Computed values

At the r2SCAN level, SnSiO₄ (I4̄) (+1.5% isotropic strain within the (001) plane) (remark: without LO-TO splitting) shows a highest phonon wavenumber at q = 0 (without LO–TO splitting) of 975 cm-1.
At the HSE06+D3(BJ) level, ScAs₃S₆ (R3m) shows a formation energy per atom of -0.68 eV/atom.
At the r2SCAN level, CdHg₃Te₄ (R3m) (pressure: 0.5 GPa) shows a V/N of 35.0 Å³/atom.
At the PBEsol level, BaAu2InSn (I-4m2) shows a V/N of 25.5 Å³/atom.